r2SCAN+U run on Cr2SiO4 in Fddd, No. 70 finished: electron mass (along a) = 1.1 m_e, electron mass (along b) = 1.7 m_e, electron mass (along c) = 7.1 m_e
r2SCAN+rVV10 run on K4InNp3S8 in R-3m finished: calculated band gap with spin-orbit coupling = 0.00 eV
r2SCAN run on Sr5In2Al3Sn in P-6m2 finished: electrons per atom (filled shells, In 5s) = 1.4, band centre from the Fermi level (filled shells, In 5s) = -5.24 eV, electrons per atom (filled shells, In 5p) = 2.9, band centre from the Fermi level (filled shells, In 5p) = -1.80 eV, electrons per atom (filled shells, Al 3p) = 2.5, band centre from the Fermi level (filled shells, Al 3p) = -2.65 eV
r2SCAN+U run on nickel palladium plutonium oxide NiPdPuO6 in P-31c, No. 163 finished: energy of formation = -1.61 eV/atom
r2SCAN shifted to the HSE06 gap run on Ag2Sc2GeO6 in C2/m, No. 12 finished: refractive index at 589 nm (perpendicular to the ab plane) = 2.00, refractive index at 589 nm (along a) = 2.06, refractive index at 589 nm (along b) = 2.09
r2SCAN+rVV10 run on ScPTe in Pmm2 finished: nearest neighbours (P–P) = 2.32 Å, nearest neighbours (Sc–P) = 2.80 Å, nearest neighbours (Sc–Te) = 2.92 Å
r2SCAN run on Nb2FeIr5 in Amm2 finished: states at the Fermi level per eV per atom of its element (Nb 4d) = 0.39, states at the Fermi level per eV per atom of its element (Fe 3d) = 1.23, states at the Fermi level per eV per atom of its element (Ir 5d) = 0.43
r2SCAN run on Cu-Au-Zn compound Cu3Au3Zn2 in Immm, No. 71 finished: mean Bader charge (Cu) = 0.26 e, mean Bader charge (Au) = -0.54 e, mean Bader charge (Zn) = 0.42 e
r2SCAN run on titanium chromium carbide TiCrC in P-62m, No. 189 finished: unscreened plasma energy of free electrons = 2.08 eV, least unscreened plasma energy over polarisations = 2.01 eV, lowest plasmon = 12.87 eV, sunlight absorbed by an opaque piece = 45 %, daylight through a 10 nm film = 15 %, width of hyperbolic range = 0.00 eV
r2SCAN+rVV10 run on rubidium mercury tin selenide Rb2HgSnSe4 in I-42m, No. 121 finished: electron mass (in the ab plane) = 0.62 m_e, electron mass (along c) = 0.23 m_e
r2SCAN run on barium silicide BaSi6 in Cmcm, No. 63 finished: states at the Fermi level per eV per atom of its element (Ba 5d) = 0.48, states at the Fermi level per eV per atom of its element (Si 3p) = 0.21
r2SCAN run on Ti2O(PO4)2 in C2/m, No. 12 finished: bulk modulus = 104 GPa